DFT results

We ran GGA-PBEsol on CaAu2In [P63/mmc] and found that its formation energy is -0.62 eV/atom.
When AlBiV2O8 [P-1] is calculated with GGA-PBEsol, the formation energy is -2.30 eV/atom.
We ran r²SCAN on Mn2ZnC [P63/mmc] (remark: doubtful: it includes the strain energy of another functional's geometry) and found that its formation energy is -0.09 eV/atom.
We ran WC on Cu3InTiSe4 [P-43m] (remark: doubtful: it includes the strain energy of another functional's geometry) and found that its formation energy is -0.39 eV/atom.
When Y2Ni2Sn [Immm] is calculated with MACE-MPA-0 (machine-learned potential), the formation energy is -0.60 eV/atom.
When NaLi2AgI4 [Aem2] is calculated with HSE06, the formation energy is -1.19 eV/atom.
We ran SevenNet-l3i5+D3(BJ) (machine-learned potential) on ordered MoS1.4Se0.2Te0.4 [Cm] and found that its formation energy is -0.81 eV/atom.
We ran r²SCAN on Sc6Ir3RhSn2 [I4mm] and found that its formation energy is -0.96 eV/atom.
When ordered Sn0.25Ge0.25Si3.5C [Pm] is calculated with GGA-PBEsol, the formation energy is 0.33 eV/atom.
When La2PtGa [P21/m] is calculated with SG4 (remark: doubtful: it includes the strain energy of another functional's geometry), the formation energy is -0.78 eV/atom.
We ran GGA-PBEsol on BaAl2O4 [C2] and found that its formation energy is -3.13 eV/atom. In experiments on BaAl2O4 (P63), the formation enthalpy is -557.88 kcal/mol (298 K).
When Co6Pd2FeNi [Amm2] is calculated with GGA-PBEsol, the formation energy is 0.06 eV/atom.
When Zr2N2O [C2/m] is calculated with HSE06, the formation energy is -2.20 eV/atom.
When BiInSe3 [Pnma] is calculated with LDA (remark: doubtful: it includes the strain energy of another functional's geometry), the formation energy is -0.39 eV/atom.
When MgTiZn2 [Fm-3m] is calculated with r²SCAN, the formation energy is -0.12 eV/atom.
We ran r²SCAN on Y4HfC3N2 [Cm] and found that its formation energy is -1.03 eV/atom.
We ran HSE06 on Rb2MgFeH6 [P-3m1] and found that its formation energy is -0.25 eV/atom.
We ran LDA on HfPtSi [Pnma] and found that its formation energy is -1.20 eV/atom.
We ran HSE06 on Nb8CN4 [P4/mmm] and found that its formation energy is -0.91 eV/atom.
We ran LDA on MgZn2HgTe4 [I-4] (remark: doubtful: it includes the strain energy of another functional's geometry) and found that its formation energy is -0.43 eV/atom.
When Rh4Cu [R-3m] is calculated with PET-OMAD-S (machine-learned potential), the formation energy is 0.03 eV/atom.
We ran SevenNet-0+D3(BJ) (machine-learned potential) on AgF2H [R-3m] and found that its formation energy is -1.26 eV/atom.
When WAs2 [C2/m] is calculated with PET-MAD-S 1.6 (machine-learned potential), the formation energy is -0.08 eV/atom.
We ran GGA-PBEsol on ordered Co2HfSi0.5Ge1.5 [Amm2] (remark: doubtful: it relaxed to a cell whose proportions differ from the given one's by over 8%) and found that its formation energy is -0.57 eV/atom.